Compound, System, Theory, Remark, Enthalpy of mixing from the two-dimensional end members Ga2SeS and Ga2TeS of the same structure type [meV/atom]
Ga8TeSe3S4, 2D sheet, GGA-PBE, doubtful: the cell and its end members may not have kept one structure, -0.454
Ga6TeSe2S3, 2D sheet, PET-OMAD-S (machine-learned potential), doubtful: the cell and its end members may not have kept one structure, -2.759
Ga6Te2SeS3, 2D sheet, PET-OMAD-S (machine-learned potential), doubtful: the cell and its end members may not have kept one structure, -2.581